Formula  Symmetry  System  Theory  Result
ZnCd2C3N6  C2/m  -1% biaxial strain in the (010) plane  DFT (PBEsol)  frequency of the lowest Γ-point optical mode (negative values denote imaginary frequencies) 85.65 cm-1; relative permittivity ε<sub>r</sub> (electronic contribution, averaged over directions) 4.772; mean long-wavelength refractive index 2.184
NaBaSeF  P4/nmm, tetragonal  -  PET-MAD-S 1.6 (machine-learned potential)  frequency of the lowest Γ-point optical mode (negative values denote imaginary frequencies) 59.80 cm-1
CoPd<sub>5</sub>  P-62m, hexagonal  -  EAM (force field)  frequency of the lowest Γ-point optical mode (negative values denote imaginary frequencies) 91.95 cm-1
ZnCd<sub>5</sub>S<sub>4</sub>Te<sub>2</sub>  P1, triclinic  -  HSE06 hybrid DFT  frequency of the lowest Γ-point optical mode (negative values denote imaginary frequencies) 39.54 cm-1
In<sub>4</sub>Al<sub>2</sub>P<sub>3</sub>As<sub>3</sub>  P3m1, trigonal  at 4 gigapascals  DFT (PBEsol)  frequency of the lowest Γ-point optical mode (negative values denote imaginary frequencies) 28.20 cm-1
CsNa2RhCl6 (cesium sodium rhodium chloride)  R-3  at 6 gigapascals  DFT (PBEsol)  frequency of the lowest Γ-point optical mode (negative values denote imaginary frequencies) 57.26 cm-1; relative permittivity ε<sub>r</sub> (electronic contribution, averaged over directions) 3.604; mean long-wavelength refractive index 1.899; linear birefringence (e-ray index minus o-ray index) -0.076
MgAl<sub>2</sub>GeN<sub>4</sub>  I-42m, tetragonal  -  r2SCAN meta-GGA  frequency of the lowest Γ-point optical mode (negative values denote imaginary frequencies) 294.2 cm-1; average lattice thermal conductivity at 300 K 92.07 W/mK; phonon thermal conductivity perpendicular to the c-axis at 300 K 93.27 W/mK; κ<sub>L</sub> along the c axis at 300 K 89.68 W/mK; κ<sub>l</sub>,avg (300 K, no isotope scattering) 104.8 W/mK
Sn2PtS4Se2  C2/m  -0.5% biaxial strain in the (100) plane  PET-OMat-S+D3(BJ) (machine-learned potential)  frequency of the lowest Γ-point optical mode (negative values denote imaginary frequencies) 55.43 cm-1
Ag3Ga  Pm-3m  +1.6% biaxial strain in the (111) plane, other dimensions held  r2SCAN meta-GGA  frequency of the lowest Γ-point optical mode (negative values denote imaginary frequencies) 74.05 cm-1
SrYAl<sub>4</sub>  F-43m, cubic  -  DFT (PBEsol)  frequency of the lowest Γ-point optical mode (negative values denote imaginary frequencies) 140.0 cm-1
HfTe  P-6m2, hexagonal  -  DFT-LDA  frequency of the lowest Γ-point optical mode (negative values denote imaginary frequencies) 185.1 cm-1
Al6P3AsSb2  P3m1  +1% uniaxial strain along [0001]  r2SCAN meta-GGA  frequency of the lowest Γ-point optical mode (negative values denote imaginary frequencies) 41.53 cm-1; average lattice thermal conductivity at 300 K 26.22 W/mK; phonon thermal conductivity perpendicular to the c-axis at 300 K 33.90 W/mK; κ<sub>l</sub>,avg (300 K, no isotope scattering) 26.44 W/mK